First-principles data

We ran HSE on the Ga vacancy-3H complex in the near-interface region of Al2O3 on GaN(0001) (Al2O3/GaN interface 1, gallium-polar (0001) orientation of the GaN, 3.4 Å into the GaN) (remark: one site in one model; shallow levels aren't counted; includes a wider rearrangement of the stack) and found that its stable charge with the Fermi level at the VBM of GaN is 2 e and its stable charge with the Fermi level at the CBM of GaN is 0.00 e.

When a Ga vacancy with added 3 H near the interface of SiO2 on the polar faces of GaN (SiO2/GaN interface 1, gallium-polar (0001) orientation of the GaN, 3.3 Å into the GaN) is calculated with HISS (remark: one site in one model; shallow levels aren't counted), the stable charge with the Fermi level at the VBM of GaN is 1 e and the stable charge with the Fermi level at the CBM of GaN is 0.00 e.

When interstitial hydrogen close to the interface between HfO2 and GaN(0001) (GaN side of interface 2, 0.1 Å in, N face (000-1) against HfO2, bonds to 1 N when q = +1, to 3 Hf when q = -1) is calculated with TASK (remark: one site in one model; shallow levels aren't counted; includes a wider rearrangement of the stack), the stable charge with the Fermi level at the VBM of GaN is 1 e and the stable charge with the Fermi level at the CBM of GaN is -1 e.

When vacant N site near the boundary between Si3N4 and GaN(1-100) (distance to interface 2 = 2.5 Å, in a-Si3N4, Si coordination number 3) is calculated with r²SCAN (remark: one site in one model; shallow levels aren't counted), the stable charge with the Fermi level at the VBM of GaN is 3 e and the stable charge with the Fermi level at the CBM of GaN is 1 e.

When an N vacancy near the pseudomorphic Al0.25Ga0.75N/GaN(0001) interface (1.0 Å into the Al0.25Ga0.75N from interface 1, the Ga face, (0001), of GaN against Al0.25Ga0.75N) is calculated with TASK (remark: one site in one model; shallow levels aren't counted), the stable charge with the Fermi level at the VBM of GaN is 1 e and the stable charge with the Fermi level at the CBM of GaN is -1 e.